compound; system; functional; remark; Al dopant formation energy with α-Al2O3 and H₂O as sources and monoclinic HfO₂ as sink [eV per Al]
m-HfO₂ (1̄11) slab in vacuum (P21/c, 6 cation layers); with 2 H2O taken up on each face, doped with 1 Al for Hf and 1 interstitial H per 44 Å² cell, dopants in the outermost cation layer; r2SCAN+rVV10; not checked against measurements; 0.223